[HISS + transition-state theory with r2SCAN prefactors] interstitial H in amorphous Ga-Zn oxide (Ga:Zn = 5:1), 174-atom sample no. 6 (remark: a learned potential made the glass; the activation energy is too high, to judge by measurements): activation energy for defect diffusion (charge +1, 100–400 °C) = 2.11 eV, log10 D0 (cm²/s), q = +1, 100–400 °C = 0.1
[r2SCAN + transition-state theory] interstitial H in amorphous In-Ga-Zn oxide (In:Ga:Zn = 3:2:1), 174-atom sample no. 5 (remark: a learned potential made the glass; the activation energy is too high, to judge by measurements): activation energy for defect diffusion (charge +1, 100–400 °C) = 0.95 eV, log10 D0 (cm²/s), q = +1, 100–400 °C = -2.3
[HSE06 + transition-state theory with r2SCAN prefactors] hydrogen interstitial defect in amorphous In-Ga-Zn oxide of metal composition In:Ga:Zn = 3:1:1, independent structural model 1 with 168 atoms (remark: a learned potential made the glass; the activation energy is too high, to judge by measurements): activation energy for defect diffusion (charge +1, 100–400 °C) = 1.24 eV, log10 D0 (cm²/s), q = +1, 100–400 °C = -1.4
[r2SCAN + transition-state theory] an O vacancy in amorphous In-Ga oxide (In:Ga = 1:2), mean over samples (remark: a learned potential made the glass; not checked against measurements): activation energy for defect diffusion (charge +2, 100–400 °C) = 1.36 eV
[r2SCAN + transition-state theory] O vacancy in amorphous In–Ga–Zn–O with a cation ratio In:Ga:Zn of 1:2:1, independent structural model 8 with 171 atoms (remark: a learned potential made the glass; not checked against measurements; corrected for the glass's own relaxation): activation energy for defect diffusion (charge +2, 100–400 °C) = 1.34 eV, log10 D0 (cm²/s), q = +2, 100–400 °C = -1.5
[HSE06 (relaxed in HSE06) + transition-state theory with r2SCAN prefactors] an O vacancy in amorphous In-Ga oxide (In:Ga = 1:1), 180-atom sample no. 8 (remark: a learned potential made the glass; not checked against measurements): activation energy for defect diffusion (charge +2, 100–400 °C) = 1.61 eV, log10 D0 (cm²/s), q = +2, 100–400 °C = -1.6
[HSE06 + transition-state theory with r2SCAN prefactors] O vacancy in amorphous In–Ga–Zn–O with a cation ratio In:Ga:Zn of 2:1:1, independent structural model 4 with 171 atoms (remark: a learned potential made the glass; not checked against measurements; the highest saddle's energy is only estimated; corrected for the glass's own relaxation): activation energy for defect diffusion (charge +2, 100–400 °C) = 1.07 eV, log10 D0 (cm²/s), q = +2, 100–400 °C = -1.9
[HSE06 (relaxed in HSE06) + transition-state theory with r2SCAN prefactors] an O vacancy in amorphous In-Ga-Zn oxide (In:Ga:Zn = 1:3:2), 168-atom sample no. 8 (remark: a learned potential made the glass; not checked against measurements): activation energy for defect diffusion (charge +2, 100–400 °C) = 1.54 eV, log10 D0 (cm²/s), q = +2, 100–400 °C = -1.3
[HISS + transition-state theory with r2SCAN prefactors] H interstitial in amorphous Ga-Zn-O (Ga:Zn = 2:1), independent structural model 6 with 168 atoms (remark: a learned potential made the glass; the activation energy is too high, to judge by measurements): activation energy for defect diffusion (charge +1, 100–400 °C) = 1.30 eV, log10 D0 (cm²/s), q = +1, 100–400 °C = -1.3
[HISS + transition-state theory with r2SCAN prefactors] an O vacancy in amorphous InGaZnO4 (cooled at 3 K/ps), 168-atom sample no. 4 (remark: a learned potential made the glass; not checked against measurements): activation energy for defect diffusion (charge +2, 100–400 °C) = 2.13 eV, log10 D0 (cm²/s), q = +2, 100–400 °C = -0.5
[HSE06 (relaxed in HSE06) + transition-state theory with r2SCAN prefactors] O vacancy in amorphous In–Ga–Zn–O with a cation ratio In:Ga:Zn of 4:2:3, independent structural model 4 with 168 atoms (remark: a learned potential made the glass; not checked against measurements): activation energy for defect diffusion (charge +2, 100–400 °C) = 1.22 eV, log10 D0 (cm²/s), q = +2, 100–400 °C = -2.2
[HSE06 (relaxed in HSE06) + transition-state theory with r2SCAN prefactors] O vacancy in amorphous In–Ga–Zn–O with a cation ratio In:Ga:Zn of 1:1:2, independent structural model 1 with 162 atoms (remark: a learned potential made the glass; not checked against measurements; corrected for the glass's own relaxation): activation energy for defect diffusion (charge +2, 100–400 °C) = 1.18 eV, log10 D0 (cm²/s), q = +2, 100–400 °C = -2.5
[HSE06 (relaxed in HSE06) + transition-state theory with r2SCAN prefactors] an O vacancy in amorphous In-Ga-Zn oxide (In:Ga:Zn = 3:1:2), 168-atom sample no. 5 (remark: a learned potential made the glass; not checked against measurements; the highest saddle's energy is only estimated): activation energy for defect diffusion (charge +2, 100–400 °C) = 1.18 eV, log10 D0 (cm²/s), q = +2, 100–400 °C = -0.6
[HSE06 + transition-state theory with r2SCAN prefactors] oxygen vacancy in amorphous indium–gallium oxide (In:Ga atomic ratio 3:1), independent structural model 6 with 180 atoms (remark: a learned potential made the glass; not checked against measurements; corrected for the glass's own relaxation): activation energy for defect diffusion (charge +2, 100–400 °C) = 1.29 eV, log10 D0 (cm²/s), q = +2, 100–400 °C = -0.7
[HISS + transition-state theory with r2SCAN prefactors] hydrogen interstitial defect in amorphous In-Ga-Zn oxide of metal composition In:Ga:Zn = 1:4:1, independent structural model 8 with 174 atoms (remark: a learned potential made the glass; the activation energy is too high, to judge by measurements): activation energy for defect diffusion (charge +1, 100–400 °C) = 1.59 eV, log10 D0 (cm²/s), q = +1, 100–400 °C = -0.5
[HSE06 (relaxed in HSE06) + transition-state theory with r2SCAN prefactors] H interstitial in amorphous In-Zn-O (In:Zn = 1:5), independent structural model 4 with 150 atoms (remark: a learned potential made the glass; the activation energy is too high, to judge by measurements): activation energy for defect diffusion (charge +1, 100–400 °C) = 0.98 eV, log10 D0 (cm²/s), q = +1, 100–400 °C = -2.7
[HSE06 (relaxed in HSE06) + transition-state theory with r2SCAN prefactors] hydrogen interstitial defect in amorphous In-Ga-Zn oxide of metal composition In:Ga:Zn = 1:3:6, independent structural model 7 with 154 atoms (remark: a learned potential made the glass; the activation energy is too high, to judge by measurements): activation energy for defect diffusion (charge +1, 100–400 °C) = 1.15 eV, log10 D0 (cm²/s), q = +1, 100–400 °C = -1.2
[HSE06 (relaxed in HSE06) + transition-state theory with r2SCAN prefactors] an O vacancy in amorphous In-Ga oxide (In:Ga = 2:1), mean over samples (remark: a learned potential made the glass; not checked against measurements): activation energy for defect diffusion (charge +2, 100–400 °C) = 1.31 eV
[HSE06 (relaxed in HSE06) + transition-state theory with r2SCAN prefactors] oxygen vacancy in amorphous Ga2O3, independent structural model 8 with 180 atoms (remark: a learned potential made the glass; not checked against measurements): activation energy for defect diffusion (charge +2, 100–400 °C) = 1.32 eV, log10 D0 (cm²/s), q = +2, 100–400 °C = -2.2
[DD-PBE0 + transition-state theory with r2SCAN prefactors] oxygen vacancy in amorphous indium–gallium oxide (In:Ga atomic ratio 1:5), independent structural model 4 with 180 atoms (remark: a learned potential made the glass; not checked against measurements; corrected for the glass's own relaxation): activation energy for defect diffusion (charge +2, 100–400 °C) = 1.28 eV, log10 D0 (cm²/s), q = +2, 100–400 °C = -0.8
[DD-PBE0 + transition-state theory with r2SCAN prefactors] H interstitial in amorphous Ga-Zn-O (Ga:Zn = 1:5), independent structural model 1 with 150 atoms (remark: a learned potential made the glass; the activation energy is too high, to judge by measurements): activation energy for defect diffusion (charge +1, 100–400 °C) = 1.43 eV, log10 D0 (cm²/s), q = +1, 100–400 °C = -0.7
[HSE06 (relaxed in HSE06) + transition-state theory with r2SCAN prefactors] H interstitial in amorphous In-Zn-O (In:Zn = 2:1), independent structural model 7 with 168 atoms (remark: a learned potential made the glass; the activation energy is too high, to judge by measurements): activation energy for defect diffusion (charge +1, 100–400 °C) = 1.23 eV, log10 D0 (cm²/s), q = +1, 100–400 °C = -2.0
[HISS + transition-state theory with r2SCAN prefactors] H interstitial in amorphous In-Zn-O (In:Zn = 1:3), independent structural model 7 with 153 atoms (remark: a learned potential made the glass; the activation energy is too high, to judge by measurements): activation energy for defect diffusion (charge +1, 100–400 °C) = 1.46 eV, log10 D0 (cm²/s), q = +1, 100–400 °C = 0.1
[HSE06 + transition-state theory with r2SCAN prefactors] O vacancy in amorphous In–Ga–Zn–O with a cation ratio In:Ga:Zn of 10:1:1, independent structural model 3 with 177 atoms (remark: a learned potential made the glass; not checked against measurements; corrected for the glass's own relaxation): activation energy for defect diffusion (charge +2, 100–400 °C) = 1.41 eV, log10 D0 (cm²/s), q = +2, 100–400 °C = -0.7
[HSE06 + transition-state theory with r2SCAN prefactors] oxygen vacancy in amorphous indium–zinc oxide (In:Zn atomic ratio 1:1), independent structural model 7 with 162 atoms (remark: a learned potential made the glass; not checked against measurements; corrected for the glass's own relaxation): activation energy for defect diffusion (charge +2, 100–400 °C) = 1.41 eV, log10 D0 (cm²/s), q = +2, 100–400 °C = -1.3
[HSE06 (relaxed in HSE06) + transition-state theory with r2SCAN prefactors] interstitial H in amorphous Ga-Zn oxide (Ga:Zn = 1:2), 156-atom sample no. 3 (remark: a learned potential made the glass; the activation energy is too high, to judge by measurements): activation energy for defect diffusion (charge +1, 100–400 °C) = 1.36 eV, log10 D0 (cm²/s), q = +1, 100–400 °C = -0.4
[r2SCAN + transition-state theory] interstitial H in amorphous In-Ga-Zn oxide (In:Ga:Zn = 2:3:1), 174-atom sample no. 8 (remark: a learned potential made the glass; the activation energy is too high, to judge by measurements): activation energy for defect diffusion (charge +1, 100–400 °C) = 1.17 eV, log10 D0 (cm²/s), q = +1, 100–400 °C = -1.9
[HISS + transition-state theory with r2SCAN prefactors] a-In2O3 with interstitial H, independent structural model 4 with 180 atoms (remark: a learned potential made the glass; the activation energy is too high, to judge by measurements): activation energy for defect diffusion (charge +1, 100–400 °C) = 1.37 eV, log10 D0 (cm²/s), q = +1, 100–400 °C = -1.2
[HISS + transition-state theory with r2SCAN prefactors] an O vacancy in amorphous Ga-Zn oxide (Ga:Zn = 1:1), 162-atom sample no. 8 (remark: a learned potential made the glass; not checked against measurements): activation energy for defect diffusion (charge +2, 100–400 °C) = 2.53 eV, log10 D0 (cm²/s), q = +2, 100–400 °C = 0.3
[r2SCAN + transition-state theory] hydrogen interstitial defect in amorphous In-Ga-Zn oxide of metal composition In:Ga:Zn = 5:1:3, independent structural model 1 with 168 atoms (remark: a learned potential made the glass; the activation energy is too high, to judge by measurements): activation energy for defect diffusion (charge +1, 100–400 °C) = 1.09 eV, log10 D0 (cm²/s), q = +1, 100–400 °C = -1.4
[HSE06 (relaxed in HSE06) + transition-state theory with r2SCAN prefactors] hydrogen interstitial defect in amorphous In-Ga-Zn oxide of metal composition In:Ga:Zn = 4:1:1, independent structural model 6 with 174 atoms (remark: a learned potential made the glass; the activation energy is too high, to judge by measurements): activation energy for defect diffusion (charge +1, 100–400 °C) = 1.60 eV, log10 D0 (cm²/s), q = +1, 100–400 °C = 0.0
[r2SCAN + transition-state theory] H interstitial in amorphous In-Zn-O (In:Zn = 5:1), independent structural model 3 with 174 atoms (remark: a learned potential made the glass; the activation energy is too high, to judge by measurements; corrected for the glass's own relaxation): activation energy for defect diffusion (charge +1, 100–400 °C) = 0.98 eV, log10 D0 (cm²/s), q = +1, 100–400 °C = -2.0